Simulation summary

KSr2AsI2 (P-6m2) (on the lattice of RbSr2AsI2) was studied in PBE, where its lowest zone-center optical phonon frequency (negative if imaginary) equals 34.91 cm^-1.
Ge3Si (R3m) (applied [0001]–[11-20] shear of +2.4%) was studied in Tersoff (force field), where its lowest zone-center optical phonon frequency (negative if imaginary) equals 118.0 cm^-1.
GeSi (Pmma) (+2.4% (100) biaxial strain, out-of-plane dimension fixed) was studied in GFN1-xTB (tight binding), where its lowest zone-center optical phonon frequency (negative if imaginary) equals 90.44 cm^-1.
Nb3Zr2N5 (R-3m) was studied in MACE-MPA-0 (machine-learned potential), where its lowest zone-center optical phonon frequency (negative if imaginary) equals 55.66 cm^-1.
Within LDA, tetragonal CsO2 (I4/mmm) (-2% (001) biaxial strain) is found to have a lowest zone-center optical phonon frequency (negative if imaginary) of 174.8 cm^-1.
OSr (P4/nmm) was studied in r²SCAN+rVV10, where its lowest zone-center optical phonon frequency (negative if imaginary) equals 129.1 cm^-1.
Within PBEsol, HfZr (P-6m2) (+3% (0001) biaxial strain) is found to have a lowest zone-center optical phonon frequency (negative if imaginary) of 87.25 cm^-1.
Within EAM (force field), MoW (Cmmm) (-2% (010) biaxial strain) is found to have a lowest zone-center optical phonon frequency (negative if imaginary) of 157.9 cm^-1.
Within PET-MAD-S 1.6 (machine-learned potential), InB2P3 (R3) is found to have a lowest zone-center optical phonon frequency (negative if imaginary) of 102.4 cm^-1.
Within PET-OMAD-S (machine-learned potential), PdPtSc2 (Fm-3m) is found to have a lowest zone-center optical phonon frequency (negative if imaginary) of 69.35 cm^-1.
Within PBEsol, Cd2BiCl (P-6m2) is found to have a lowest zone-center optical phonon frequency (negative if imaginary) of -39.54 cm^-1.
3R-CuO2Y ([0001] axis strained by +1%, remaining dimensions unchanged) was studied in PBEsol, where its lowest zone-center optical phonon frequency (negative if imaginary) equals 124.0 cm^-1, its mean clamped-ion dielectric constant equals 5.004, its polarization-averaged long-wavelength refractive index equals 2.237 and its extraordinary minus ordinary refractive index equals -0.126.
alpha-Ti (P63/mmc) (+1% (0001) biaxial strain) was studied in MACE-MPA-0 (machine-learned potential), where its lowest zone-center optical phonon frequency (negative if imaginary) equals 108.3 cm^-1.
Within PET-OMat-S (machine-learned potential), SSeZn2 (P3m1) (uniaxial strain ε = +1.5% along [11-20]) is found to have a lowest zone-center optical phonon frequency (negative if imaginary) of 61.81 cm^-1.
Within PBE, Ruddlesden-Popper Ba2O4Pb (I4/mmm) (applied [001]–[110] shear of +5.4%) is found to have a lowest zone-center optical phonon frequency (negative if imaginary) of 58.69 cm^-1, a mean clamped-ion dielectric constant of 5.192 and a polarization-averaged long-wavelength refractive index of 2.279.
romarchite (OSn) (+2.4% (001) biaxial strain) was studied in PBE+D3(BJ), where its lowest zone-center optical phonon frequency (negative if imaginary) equals 104.0 cm^-1.
Fe2Mn (Fmmm) was studied in PET-OMat-S (machine-learned potential), where its lowest zone-center optical phonon frequency (negative if imaginary) equals 122.5 cm^-1.
CuMgP (Pnma) was studied in SevenNet-l3i5 (machine-learned potential), where its lowest zone-center optical phonon frequency (negative if imaginary) equals 70.91 cm^-1.
Within PBEsol, Sc3InGa2N6 (P3m1) is found to have a lowest zone-center optical phonon frequency (negative if imaginary) of 74.14 cm^-1, a mean clamped-ion dielectric constant of 9.573 and a polarization-averaged long-wavelength refractive index of 3.094.
Within PBE+D3(BJ), In4SSe3 (P3m1) is found to have a lowest zone-center optical phonon frequency (negative if imaginary) of 20.64 cm^-1.
Al3AsNP (P3m1) was studied in PBE, where its lowest zone-center optical phonon frequency (negative if imaginary) equals 79.41 cm^-1.
Within PET-OMat-S (machine-learned potential), SiSn (F-43m) (uniaxial strain ε = -1% along [111]) is found to have a lowest zone-center optical phonon frequency (negative if imaginary) of 337.2 cm^-1.
Within SevenNet-0 (machine-learned potential), Hg2MgTe4Zn (Pmm2) is found to have a lowest zone-center optical phonon frequency (negative if imaginary) of 24.07 cm^-1.
Within PBE, AlN2Sc (P3m1) (+1.5% (0001) biaxial strain) is found to have a lowest zone-center optical phonon frequency (negative if imaginary) of 215.2 cm^-1 and a mean clamped-ion dielectric constant of 5.899.
MoSi6W2 (C222) (+1% (001) biaxial strain) was studied in PBEsol, where its lowest zone-center optical phonon frequency (negative if imaginary) equals 155.0 cm^-1.
B1 AlN (-1.5% (110) biaxial strain) was studied in r2SCAN, where its lowest zone-center optical phonon frequency (negative if imaginary) equals 473.5 cm^-1.
Li6O2ClBr (P4/mmm) (+2% biaxial strain in the (001) plane, other dimensions held) was studied in PBEsol, where its lowest zone-center optical phonon frequency (negative if imaginary) equals 102.2 cm^-1.
CdPbSeTe (P3m1) was studied in PBEsol, where its lowest zone-center optical phonon frequency (negative if imaginary) equals 17.00 cm^-1.
Within PBE+D3(BJ), Ga2SeTe (P-3m1) is found to have a lowest zone-center optical phonon frequency (negative if imaginary) of 19.69 cm^-1.
ZrNb3Si4 (Pmm2) was studied in MACE-MPA-0 (machine-learned potential), where its lowest zone-center optical phonon frequency (negative if imaginary) equals -61.65 cm^-1.
Within MACE-MPA-0 (machine-learned potential), SbSe10Ta3 (P4mm) is found to have a lowest zone-center optical phonon frequency (negative if imaginary) of -64.57 cm^-1.
HfTe2 (P-3m1) was studied in LDA, where its lowest zone-center optical phonon frequency (negative if imaginary) equals 107.3 cm^-1.